DFT results

Calculations on the transition state of the gas-phase oxidative addition Rh(CH2CHCH2)(CO)2 + H2 → RhH2(CH2CHCH2)(CO)2 (singlet path, step 1 of 2) with ωB97X-D3(BJ) yield a length of the hydrogen–hydrogen bond that breaks during the reaction of 0.80 Å, a bond order (Mayer) of the cleaving H–H bond of 0.80, a Rh···H separation for the shorter bond made in the reaction of 1.95 Å, a MBO of the shorter Rh–H bond formed by the reaction of 0.20, a Rh···H separation for the longer bond made in the reaction of 1.99 Å and a bond order from Mayer analysis of the longer Rh–H bond formed on going from reactants to products of 0.19.

With DD-PBE0 on r2SCAN geometries, we obtain for an extra Mo atom in amorphous SiOCN with 11% H (charge 0, mean over cells) (remark: not checked against measurements; the glass is a bond-switching model; a lower path may be missing; an electronic state is unsure) an energy barrier to migrate 10 Å from the most stable site of 3.05 eV.

Calculations on CuAl2-type Ta2Si(101), Ta termination, smooth bare surface (cut with its top layer 0.34 Å above the next (Si) layer, primitive surface cell) with r2SCAN meta-GGA yield a first-to-second-layer spacing relaxation, Δd_12 (contraction negative) of -123.4 %.

Calculations on missing O atom near the interface of amorphous HfO2 with amorphous In3GaZn2O8 (0.5 Å into the amorphous In3GaZn2O8 from interface 1, total charge +2, reaction: H in the O vacancy + H on a nearby anion → the vacancy + H2) with r2SCAN + harmonic transition-state theory (remark: one path at one site in one model; the reactants have a lower arrangement; only H's modes are counted, with one too many at the saddle; no tunnelling; not checked against measurements) yield a hydrogen/deuterium rate ratio of the forward reaction at 125 °C of 2.3 and a hydrogen/deuterium rate ratio of the forward reaction at 400 °C of 1.6.

With HSE06 on r2SCAN geometries, we obtain for an O atom (bonded to 1 In, 1 Ga and 1 Zn at 1.83 to 2.25 Å) in amorphous In-Ga-Zn oxide (In:Ga:Zn = 3:1:2) (defect-free, quenched sample 6) (remark: such values missed their lab check; a learned potential made the glass) a ¹⁷O quadrupole coupling constant (C_Q) of 5.47 MHz.

Calculations on Ru(cyclo[CCHCHCHCHCH])(chd) adsorbed on Ru(0001) precovered with 3.8 CO per nm² (1.59 nm² cell, chd: 1,3-cyclohexadiene) with r2SCAN+rVV10//rev-vdW-DF2 (remark: the same calculation in rev-vdW-DF2 missed its lab check on clean surfaces) yield an E_f [reference phases: Ru(s), CH4(g), H2(g)] of 11.28 eV and an adsorption energy penalty vs. the clean surface (positive = weaker binding) of -0.14 eV.

Calculations on the etch step (*O)SiF3 + HF(g) + HF(g) → *OH + HF(g) + SiF4(g) (HF breaking the last Si-O back bond, with a second HF as the proton's relay; once the site has reacted with 2 HF) on a-SiO2 with 4.1 OH/nm² (at a site where one Si atom starts bonded to F at 1.57, F at 1.57, F at 1.57, O at 1.59 Å, 1.45 nm² cell) with transition-state theory on rev-vdW-DF2//r2SCAN+rVV10 (remark: r2SCAN+rVV10 missed its lab check on barriers; a higher saddle may lie on the way; a lower path may exist; one patch of a glass that a learned potential made; one site of one small amorphous model; the surface is metastable, as it has a lower form) yield a log10 of the first-order rate constant in s⁻¹ for reaction of the adsorbed reactant at 25 °C of -10.3, a log10 of the first-order rate constant in s⁻¹ for reaction of the adsorbed reactant at 250 °C of -1.0 and a log10 of the first-order rate constant in s⁻¹ for reaction of the adsorbed reactant at 600 °C of 4.0.

With transition-state theory on r2SCAN-D4//PBE0-D3(BJ), we obtain for the gas-phase reaction Ba(NMe2)2 → BaH(NMe2) + MeN=CH2 (remark: not checked against measurements; the saddle lies below the separated products) a log10 of the high-pressure-limit rate constant in s⁻¹ at 200 °C of -0.6, a log10 of the high-pressure-limit rate constant in s⁻¹ at 300 °C of 2.9 and a log10 of the high-pressure-limit rate constant in s⁻¹ at 400 °C of 5.2.

Calculations on the Ge-Ge bond-breaking step in germanium etching by aqueous F⁻ (cluster model GeH(OH)2-GeH3) (3 further explicit waters, etchant at 1 mol/L, associative path) with ωB97M-V/SMD//B3LYP-D4 (remark: this method missed its lab check; the change with temperature is unreliable; ωB97M-V's barriers for Ge and SiGe are far above those from measured etch rates) yield a free energy of activation ΔG_act (80 °C, max. rise from reactants or any prior minimum) of 126.2 kJ/mol and a log₁₀(k_TST/s⁻¹) per bond (80 °C, [etchant] = 1 M) of -5.8.

Calculations on the isolated neutral Co–Hg diatomic system (lowest electronic state found, relative to the separate atoms) with scalar-relativistic PBE0 (remark: not checked against measurements) yield a pair potential V(r) at r = 0.8 Å of 453.2 eV, a pair potential V(r) at r = 0.9 Å of 276.5 eV, a pair potential V(r) at r = 1 Å of 175.0 eV, a pair potential V(r) at r = 1.1 Å of 113.1 eV, a pair potential V(r) at r = 1.2 Å of 74.19 eV and a pair potential V(r) at r = 1.3 Å of 49.06 eV.

Calculations on gaseous BH2(NEtMe) (name: (ethylmethylamino)borane) with ωB97X-D3(BJ) yield a B–H distance (center to ligand) of 1.201 Å, a d(B–N) of 1.388 Å, a H–B–H angle of 122 deg and a H-B-N bond angle of 119 deg.

With HSE06 hybrid DFT, we obtain for the point defect Ru_i in LiNbO3-type TaLiO3 (with the pure elements as reservoirs) (remark: a lower state may be missing; a hybrid suits this metal reservoir poorly; not checked against measurements) a formation energy for E_F in the middle of the band gap of 1.10 eV, a most stable charge state with the Fermi level at midgap of 3 e, a formation energy E_f of the defect with charge +4 for a Fermi level at the top of the valence band of -9.41 eV, a formation energy E_f of the defect with charge +3 for a Fermi level at the top of the valence band of -7.13 eV, a formation energy E_f of the defect with charge +2 for a Fermi level at the top of the valence band of -4.32 eV and a formation energy E_f of the defect with charge 0 for a Fermi level at the top of the valence band of 5.03 eV.

With LDA on r2SCAN+rVV10 geometries, we obtain for a slab model of the tetragonal HfO2 (101) surface (P42/nmc, free-standing, 5 cation layers) (indexed on a 3.6 × 3.6 × 5.2 Å cell, at +1.5% biaxial strain, bare) (remark: not checked against measurements; it may have no barrier to the lower form; only metastable) a γ_surf (mean of both faces, relative to the equally strained crystal) of 1.5 J/m2, an energy with respect to strain-free monoclinic bulk (P21/c) of 574.9 meV per cation and an absolute electrostatic potential energy difference between the vacuum regions on either side of the slab of 0.02 eV.

With optB88-vdW//rev-vdW-DF2, we obtain for the molybdenum (111) surface with adsorbed CH3 (1.2 nm² cell) an average binding energy per adsorbate at 0.8 per nm², with negative meaning bound of -2.38 eV, an average binding energy per adsorbate at 3.3 per nm², with negative meaning bound of -2.42 eV, an average binding energy per adsorbate at 5.8 per nm², with negative meaning bound of -2.41 eV, an average binding energy per adsorbate at 7.5 per nm², with negative meaning bound of -2.35 eV, an average binding energy per adsorbate at 9.2 per nm², with negative meaning bound of -2.19 eV and an average binding energy per adsorbate at 10.0 per nm², with negative meaning bound of -2.06 eV.

Calculations on the point defect Zn_Si in 4H-SiC (P6_3mc) (on the 2b site with 4 C neighbours at a mean 1.89 Å) with r2SCAN with HSE06 band edges yield a 0–0 transition energy for electron capture starting from charge state -1 of 1.67 eV, a relaxation energy E_rel (electron capture, initial charge -1) of 0.24 eV, a ⟨ħω⟩ (e⁻ capture, initial q = -1) of 85 meV, a Huang–Rhys factor S (lower bound, electron capture, q = -1) of 2.8, a classical CC-diagram barrier to nonradiative electron trapping by a defect of charge -1 of 2.18 eV and an emission FWHM at 300 K for electron capture in charge state -1 of 0.35 eV.

With RPBE, we obtain for the two-terminal structure with fcc Rh(111) leads joined by a bcc Mo(110) film of 2 atomic layers (listed from the bottom up, matched at 6:5:6 surface cells, strained by up to 3%, each crystal's close-packed rows turned from the last one's by 19° then 19°, the two leads twinned) (remark: the same calculation in r2SCAN missed its lab check; an idealized interface) a work of adhesion between the Mo and the upper Rh of 3.96 J/m2.

Calculations on the gas-phase ion-pair formation e⁻ + MoCl3(NCMe) → MoCl3⁻ + MeCN⁺ + e⁻ (NCMe: acetonitrile) with ωB97M-V//ωB97X-D3(BJ) (remark: not checked against measurements) yield a thermochemical reaction threshold ΔE(0 K) of 10.11 eV.

Calculations on the gas-phase unimolecular decomposition of the TeF6 cation to TeF5 + F⁺ with ωB97M-V//ωB97X-D3(BJ) (remark: not checked against measurements) yield a dissociation energy at 0 K of 7.08 eV.

With B3LYP-D4/C-PCM, we obtain for the third intermediate in the aqueous cleavage of the Ge-N bond of Ge(OH)3-NHGe(OH)3 (a cluster model of the oxidised surface of a nitride of Ge) by F⁻ (3 further explicit waters, etchant at 1 mol/L, associative path; at this point: adduct) a Ge–N(leaving group) distance of 2.145 Å, a Ge–F distance to the incoming group of 1.877 Å and a ∠(new ligand–central atom–leaving group) of 169 deg.

Calculations on an O atom (bonded to 3 Ga; 3.31 Å from the defect) at interstitial H (charge +1; as a hydroxyl; nearest metals Ga at 2.3 Å, Ga at 2.4 Å, Ga at 2.5 Å, Ga at 2.7 Å and Ga at 3.1 Å) in amorphous Ga2O3 with r2SCAN meta-GGA (remark: such values missed their lab check; a learned potential made the glass) yield a ¹⁷O quadrupole coupling constant (C_Q) of 5.62 MHz and an EFG asymmetry parameter η of 0.63.

Calculations on the gas-phase dissociative electron attachment e⁻ + Rh(acac)(C4H6) → Rh(C4H6)⁻ + acac (acac: acetylacetonato, ligand: butadiene) with B2GP-PLYP-D3(BJ)//ωB97X-D3(BJ) (remark: not checked against measurements; a ground state's spin is unsure) yield a thermochemical reaction threshold ΔE(0 K) of 3.88 eV.

Calculations on a single H2O molecule on freestanding graphene with a pore formed by removing one six-carbon ring and capping each of the 6 edge atoms with one H (at the transition state for passing through) with r2SCAN+rVV10 yield a maximum guest harmonic frequency in the rigid-sheet approximation of 3848 cm^-1, a 2nd highest harmonic vibrational frequency of the guest (sheet fixed) of 3736 cm^-1, a 3rd largest harmonic wavenumber from the guest-only partial Hessian (sheet fixed) of 1583 cm^-1, an adsorbate harmonic frequency with the sheet frozen (4th highest mode) of 530 cm^-1, an adsorbate harmonic frequency with the sheet frozen (5th highest mode) of 453 cm^-1 and an adsorbate harmonic frequency with the sheet frozen (6th highest mode) of 341 cm^-1.

Calculations on H_i in a-In-Zn-O (In:Zn = 1:5) (150-atom sample no. 2) with HSE06 (relaxed in HSE06) (remark: a learned potential made the glass; not checked against measurements; the RPA puts such levels lower in energy) yield a depth of the (+1/-1) level below the conduction band edge with each charge state at its most stable site and only the hydride counted at -1 of -1.22 eV and a thermodynamic (+1/-1) level measured downwards from the conduction band minimum, with the site optimized separately for each charge state of -1.18 eV.

With r2SCAN molecular dynamics, we obtain for the Mg primary knock-on atom (PKA) in MgO (Fm-3m) (bonded to 6 O, 184-atom cell at 0 K, kicked along [-1 -0.15 0.14], 12° from pointing at a bonded neighbour, on a line that passes 0.4 Å from the O atom 2.0 Å ahead) (remark: not checked against measurements) a stored energy of the relaxed damage for a recoil energy of 81 eV of 9.40 eV and a stored energy of the relaxed damage for a recoil energy of 88.7 eV of 10.04 eV.